CuGaCr2Se6 (R3), +1% uniaxial strain along [0001] by MACE-MPA-0 (machine-learned potential) → total energy per atom referenced to zero strain 1.152 meV atom⁻¹, longitudinal stress in uniaxial tension (+) or compression (−) -0.560 GPa
GaAlBAs₃ (P3m1), biaxially strained by -0.8% in the (0001) plane by SevenNet-0 (machine-learned potential) → total energy per atom referenced to zero strain 1.052 meV atom⁻¹, average in-plane stress (tensile positive) -1.060 GPa
TiSi₂C₃ (P3m1), biaxially strained by -1.5% in the (0001) plane by DFT (PBEsol) → total energy per atom referenced to zero strain 7.157 meV atom⁻¹, average in-plane stress (tensile positive) -7.052 GPa
W₃MoS₃Se₅ (Cm), biaxially strained by +1.6% in the (100) plane by PBE+D3(BJ) → total energy per atom referenced to zero strain 7.163 meV atom⁻¹, average in-plane stress (tensile positive) 3.809 GPa
Fe₃CoPt₃Ni₅ (Pmmm), [001], [100] shear strain component = +1.5% by EAM (force field) → total energy per atom referenced to zero strain 0.821 meV atom⁻¹, shearing stress 1.488 GPa
ordered GaTe₀.₅Se₀.₅ (P6₃mc), biaxially strained by +1.5% in the (0001) plane by r²SCAN+rVV10 → total energy per atom referenced to zero strain 3.966 meV atom⁻¹, average in-plane stress (tensile positive) 1.495 GPa
CaSn₂ZnO₄ (I4mm), biaxially strained by -1% in the (001) plane by PET-OMAD-S+D3(BJ) (machine-learned potential) → total energy per atom referenced to zero strain 1.481 meV atom⁻¹, average in-plane stress (tensile positive) -1.440 GPa
alpha-cristobalite silica (P4₁2₁2), [110], [001] shear strain component = +0.75% by non-SCC DFTB (tight binding) → total energy per atom referenced to zero strain 0.168 meV atom⁻¹, shearing stress 0.536 GPa